DFT results

Calculations on randomly distributed substitutional Mo on Si sites in tetragonal MoSi2 (I4/mmm) (c = 5.8/100 per lattice site, or 9% relative to Si sites only) with GGA-PBEsol yield a shortest distance from Mo to the nearest Mo of 2.37 Å, a shortest distance from Mo to the nearest Si of 2.40 Å and a shortest distance from Si to the nearest Si of 2.42 Å.